Calculated properties

We ran DFT (PBEsol) on NbTaAsP in Imm2 (uniaxially strained by +1.5% along [100]) and found that its total energy per atom referenced to zero strain is 2.661 meV per atom and its applied uniaxial stress (σ > 0 for tension) is 3.538 GPa. We ran MACE-MPA-0 (machine-learned potential) on Sn₂WZrSe₄S₄ in C2/m (+1.5% biaxial strain in (100), no Poisson relaxation) and found that its total energy per atom referenced to zero strain is 2.838 meV per atom and its avg. in-plane stress (+ = tension) is 1.156 GPa.